Calculated properties

Au₅MgY₄ (P4/mmm) by r2SCAN => unscreened plasma energy of the conduction electrons 4.92 eV, minimum unscreened plasma energy over polarizations 4.04 eV, position of the lowest plasmon resonance 11.35 eV, plasmonic quality factor −ε1/ε2 at 633 nm 0.94, solar absorptance of an opaque sample 34 %, visible light transmission (VLT) through a 10 nm film 49 %
B₄CrMn₂ (Immm) by r2SCAN => unscreened plasma energy of the conduction electrons 3.97 eV, minimum unscreened plasma energy over polarizations 3.48 eV, solar absorptance of an opaque sample 45 %, visible light transmission (VLT) through a 10 nm film 22 %, width of the energy range where the principal components of Re ε differ in sign 0.00 eV, average interband ε₂ between 800 and 2500 nm 30
SrCuAu4Zn2 (R-3m) by r2SCAN => L* value 89, CIELAB a* 0.00, b* coordinate in CIELAB colour space 6, C* value in CIELAB color space 6
Ag₄Au₃Pd₂ (C2/m) by r2SCAN => stiffness coefficient c46 3.5 GPa
C₃N₆Pr₂ (C2/m) by r2SCAN => valence-band hole effective mass at an angle of 3° to c 0.88 mₑ, b-axis hole mass mh,b 5.7 mₑ, hole eff. mass (3° from bc-plane normal) 20 mₑ
CaFeAgP (P4/nmm) by r2SCAN (remark: With all its spins parallel, the crystal lies 80 meV per spin above this order in r2SCAN, which is far less than in the model. So its spins don't follow the model, and none of these values can be relied on) => average spin moment per Fe atom including induced moments 2.46 μB
AgHO₆P₂ (C2/c) by r2SCAN+rVV10 => average volume per atom 11.6 Å3/atom
AuSY₃ (Pnma) by r2SCAN+rVV10 => calculated E_gap 0.00 eV